Simulation summary

Formula & Case & Functional & Remark & ΔE$_{TS}$ relative to the clean surface (gas-phase reference for both) [eV] \\
\hline
the reaction Ru(acac)2(CO)2* → Ru(CH3C(O)CHC(CH2)O)(acac)(CO)2* + H* on Ru(10-15) precovered with 4.1 CH3 per nm² & 1.69 nm² cell, acac: acetylacetonate & r2SCAN+rVV10//rev-vdW-DF2 & the same calculation in rev-vdW-DF2 missed its lab check on clean surfaces' barriers; it binds differently on the clean surface & 1.39 \\
the reaction Ir(CH2CHCHCH2)(Cp)* → Ir(Cp)* + CH2CHCHCH2* on Ir(111) precovered with 1.9 (Cp) per nm² & 1.61 nm² cell & rev-vdW-DF2 & this method missed its lab check on clean surfaces' barriers; the layer has a lower arrangement that the search missed; DFT didn't follow the whole path; it binds differently on the clean surface; the clean surface's value is doubtful & 0.96 \\